Simulation summary

* amorphous In-Zn oxide (In:Zn = 5:1), Zn atom (bonded to 3 O; to 4 O without the defect; 1.61 Å from the defect) at an O vacancy with one H 2.3 Å away (charge -1; as H on metal; the missing O was bonded to 1 In and 2 Zn; the metals nearest to the vacant site are Zn at 1.5 Å, Zn at 1.6 Å, In at 1.8 Å, In at 3.0 Å and In at 3.7 Å): r2SCAN (remark: not checked against measurements; a learned potential made the glass; it may ionize in a larger cell; metals trap two of the electrons, and in HSE06 such forms are almost never as stable as charge +1; without the cell's charged background, about 0.2 eV higher per unit of positive charge; with the core hole its sign may differ) initial-state ΔBE(Zn 1s) vs. the Zn mean in the defect-free film 0.68 eV, initial-state chemical shift of the Zn 1s XPS binding energy from the same atom's defect-free value 1.11 eV
* HfN in Fm-3m, #225, random distribution of Ta on the Hf sublattice, 12.0 per 100 lattice sites, or 24% of the Hf sites: LDA on PBEsol geometries N(E_F) 0.31 states/(eV atom)
* Ti2N in P42/mnm, #136, solute Ga atoms, rich limits set by the pure elements or spontaneous vacancies, ignoring other compounds: optB86b-vdW on r2SCAN geometries (remark: the same calculation in r2SCAN missed its lab check; this route is in doubt) Q (V_Ti mechanism, equilibrium, Ti-rich, from the most stable site) 6.30 eV, activation energy for Ti-vacancy-mediated diffusion at equilibrium under N-rich conditions, referenced to the most stable site 3.56 eV
* H in an interstitial position in amorphous In-Ga-Sn-Zn oxide (In:Ga:Sn:Zn = 2:1:1:2), 145-atom sample no. 4: HSE06 + transition-state theory with r2SCAN prefactors (remark: a learned potential made the glass; the activation energy is too high, to judge by measurements on In-Ga-Zn oxides) E_a from an Arrhenius fit of the defect diffusivity over 100–400 °C, charge state +1 1.25 eV, Arrhenius pre-exponential of the diffusivity as log10(D_0 in cm²/s), q = +1, T = 100–400 °C -1.5
* IrAl (CsCl prototype), Σ5 (310)[001] symmetric tilt GB, Ta on Ir site, one solute atom per 0.85 nm²: RPBE (remark: not checked against measurements) solute segregation energy to the energetically preferred site from a substitutional site in bulk IrAl (negative if bound) -1.88 eV
* Nb cluster of 4 atoms on the Si(111) surface, each top Si site bearing a single CH3, lowest form found, unreacted with the surface: rev-vdW-DF2 (remark: the same calculation in r2SCAN+rVV10 missed its lab check; rests on an intact structure that is metastable against reacting with the surface; the program warned about an electronic state) E_b/n relative to isolated gas-phase atoms (positive = bound) 4.04 eV
* CH3OH adsorbed on the (211) face of iridium with an existing adlayer of 1.6 EtCp/nm², 1.82 nm² cell: RPBE//rev-vdW-DF2 (remark: the same calculation in rev-vdW-DF2 missed its lab check on clean surfaces) adsorbate binding energy (negative = attractive) -0.07 eV
* 4H-SiC in P63mc, #186, S at the C position paired with vanadium at the Si position, 4H polytype, charge +2, spin 1/2, on the quasi-cubic site of C and the quasi-cubic site of Si, about Cs symmetry, nucleus: V with 4 C at 1.88 to 2.33 Å, 1 S at 2.38 Å and 1 Si at 2.61 Å, part of the defect and with the most spin: PBEsol on HSE06 geometries integrated spin magnetization in the atom's Voronoi volume 0.830 electrons
* wurtzite ZnO(0001) capacitor with short-circuited Ta(110) electrodes, 8 cation planes thick, bcc Ta strained to fit the film, single domain: r2SCAN+rVV10 (remark: not checked against measurements; an electrode reconstructed; an interface reacted) out-of-plane strain at the film center relative to bulk with the same in-plane lattice parameters 0.4 %
* amorphous Al2O3 capacitor with TiN(001) electrodes, O atom (bonded to 3 Al at 1.77 to 1.88 Å; 2.4 Å from the defect's centre; 3.7 Å into the amorphous Al2O3 from the electrode's outer plane) at an O vacancy (2.2 Å into the amorphous Al2O3 from the electrode's outer plane) in a stack: PBEsol ΔSCF on r2SCAN geometries (remark: atoms' shifts narrowly missed their lab check; one small model of the interface; the stack has a lower, rebuilt form; the shift's zero is unsure by a few tenths of an eV) O 1s BE shift (reference: mean peak position in defect-free amorphous Al2O3, 3–5.5 Å from the metal) 0.00 eV, initial-state O 1s binding-energy shift with respect to the mean peak position 3–5.5 Å from the metal in amorphous Al2O3 without the defect 0.37 eV, final-state binding-energy shift ΔE_final of O 1s w.r.t. the site average in pristine a-Al2O3 at a distance of 3 to 5.5 Å from the metal -0.37 eV
* Al(N(CH3)2)Br* → Al(N(CH3)2)* + Br* on the Al-terminated D0_23-ZrAl3(110) surface: RPBE//rev-vdW-DF2 E_a from the adsorbed reactant 0.52 eV
* wurtzite GaN, Be at the Ga position paired with interstitial F, charge -1, Cs symmetry, local vibrational mode: the 3rd highest of 7, mostly of atoms other than the defect's F and Be: HSE06 at r2SCAN's lattice (remark: may lie within the host's longitudinal optical band) harm. freq. 760 1/cm
* Ru(0001) with 0.25 ML of O in hcp hollows, (2×2), band of the antisymmetric Ti-O stretch of O bonded to three Ru and Ti (mixed with the Ru-O stretch of O bonded to three Ru and Ti; symmetric Ti-N stretch of N bonded to two C and Ti; one mode per cell) at the reacting site after the step Ti(NMe2)4 → Ti(NMe2)3* + NMe2*, 1.0 nm² cell: rev-vdW-DF2 (remark: the product may have lower forms) average length of the stretching bonds 1.974 Å
* *SiH3CH3 decomposition to *CH3 + *SiH3 over the Si-terminated (111) facet of CoSi2 already covered by 9.9 Cl adatoms per nm², 1.12 nm² cell: harmonic transition-state theory on RPBE//rev-vdW-DF2 (remark: the surface itself rearranges; the layer has a lower arrangement that the search missed; may include a further rebuilding of the surface; no saddle, and the path may rise further; the reactant is unbound in this method, so this means little) log10 k_fwd (s⁻¹) at 200 °C -21.0, log10 k_fwd (s⁻¹) at 300 °C -14.7, log10 k_fwd (s⁻¹) at 400 °C -10.3
* monoclinic HfO2, Ba at the Hf position paired with S at the O position, charge -1, spin 1/2, on the O site with 3 Hf at a mean 2.08 Å, about C1 symmetry, nucleus: Hf with 6 O at 2.00 to 2.22 Å and 1 S at 2.51 Å, 2.51 Å from the atom with the most spin: HSE06 (remark: this charge is never the stable one; the isotropic part lacks core polarization) isotropic hyperfine coupling constant of ¹⁷⁷Hf -9.06 MHz, dipolar ¹⁷⁷Hf hyperfine coupling constant T (A∥ = a_iso + 2T) 0.81 MHz
* H-covered 4H-SiC(11-20), neutral As atom on Si's site, 1.07 nm² cell: HSE06-D3(BJ)//r2SCAN+rVV10 (remark: its k-points omit Γ, so the gap may be too wide) calculated HOMO–LUMO gap of the slab with As in the first atomic layer 1.82 eV, HOMO energy of the slab with As in the top atomic layer vs. vacuum -4.74 eV, LUMO level of the slab with As in atomic layer 1 (vacuum level = 0) -2.92 eV, calculated gap of the thin slab with its surface states (with As in the top atomic layer, without that site's H) 4.03 eV, highest occupied level of the slab (with As in the top atomic layer, without that site's H, relative to vacuum) -5.77 eV, lowest unoccupied level of the slab (with As in the top atomic layer, without that site's H, relative to vacuum) -1.73 eV